Calculated properties

According to r2SCAN+rVV10, glassy Ga/Sn-doped In2O3 (12 cation % Ga and 12 cation % Sn) (remark: a learned potential made the glass) has a gravimetric density of 6.726 g/cm3, a Young's modulus of elasticity of 109.773 GPa, a cation coordination number (mean) of 5.582, a mean bond distance of 2.124 angstrom and an E_form of -1.809 eV atom⁻¹. At the r²SCAN level, melt-quenched amorphous Ta–Ti–Nb–B (39 at.% Ta, 29 at.% Ti, 8 at.% Nb and 24 at.% B) (remark: a learned potential made the glass) shows a specific mass of 10.4 g/cm3. At the r2SCAN+rVV10 level, amorphous Si69Ca31 oxynitride with 50% N (remark: a learned potential made the glass) shows a specific mass of 2.85 g/cm3. According to r2SCAN+rVV10, glassy Si-Al-O-N (cation ratio Si:Al = 60:40, N/(N+O) = 0.22) (remark: a learned potential made the glass) has a gravimetric density of 2.826 g/cm3, a Young's modulus of elasticity of 136.230 GPa, a cation coordination number (mean) of 4.154, a mean bond distance of 1.730 angstrom and an E_form of -2.564 eV atom⁻¹.